DFT results

Calculations on a Zn atom (bonded to 5 O; 2.93 Å from the defect) at interstitial H (charge -1; as a hydroxyl; nearest metals Zn at 2.4 Å, In at 2.5 Å, Zn at 2.5 Å, Zn at 2.9 Å and Ga at 3.1 Å) in a-InGaZnO₄ at a low density of 4.75 g/cm³ with LAK on r2SCAN geometries (remark: such values missed their lab check; a learned potential made the glass; metals trap two of the electrons, and in HSE06 such forms are almost never as stable as charge +1) yield a ⁶⁷Zn NQCC (C_Q) of -22.0 MHz.